{"compound": "WTi₂VC₄(010) surface", "space_group": "C2/m", "system": "7.5 Å thick film", "method": "LDA", "work function φ [eV]": 4.35}
{"compound": "La₃Rh₂In₃", "space_group": "P31m", "system": "neutral interstitial In, 24-atom cell, chemical potentials of the pure elements", "method": "r²SCAN", "formation energy E_f [eV]": -0.51}
{"compound": "YIrGe", "space_group": "Pnma", "method": "rev-vdW-DF2", "remark": "doubtful: it includes the strain energy of another functional's geometry", "enthalpy of formation [eV/atom]": -0.88}
{"compound": "Al₆PAs₄Sb", "space_group": "Pm", "method": "HSE06", "calculated widest DOS gap near the Fermi level E_F [eV]": 1.499, "calculated E_gap (HOMO-LUMO) [eV]": 1.499}